In-Zn-O in the amorphous phase (In:Zn at. ratio 1:5), O atom (bonded to 4 Zn at 1.88 to 1.99 Å), undefected host, quenched structure no. 5; LAK on r2SCAN geometries (remark: such values missed their lab check; a learned potential made the glass); quadrupole coupling C_Q of ¹⁷O -1.59 MHz
a-InGaZnO (In:Ga:Zn = 5:1:6), O atom (bonded to 2 In and 2 Zn; 3.37 Å from the defect) at an O vacancy (charge 0; the missing O was bonded to 1 In and 2 Zn; nearest metals In at 1.3 Å, Zn at 1.7 Å, Zn at 2.7 Å, Zn at 2.8 Å and Zn at 3.2 Å); DFT-r2SCAN (remark: such values missed their lab check; a learned potential made the glass; includes a lasting rearrangement of the glass); quadrupole coupling C_Q of ¹⁷O 1.35 MHz; field-gradient asymmetry η 0.35